DFT results

La6CoPd2 in P-62m, (11-20) surface by PET-MAD, on structures that it relaxed and DFT didn't (remark: on the first side of (11−20)) -> energy barrier for dissociating gaseous H₂ on the surface from a machine learning force field (MLFF), with structures optimised by the same model 0.00 eV
orthorhombic Hg₃Te₂Se in Imm2 by r2SCAN+rVV10 -> elongation of the equilibrium morphology 1.21, flatness of the Wulff construction 1.04, Wulff area ratio A_{hkl}/A_total for the dominant form 52 %, weighted surface energy of the Wulff shape 0.257 J m⁻², 5 nm particle formation energy -0.110 eV/atom, particle sphericity from the Wulff construction 0.92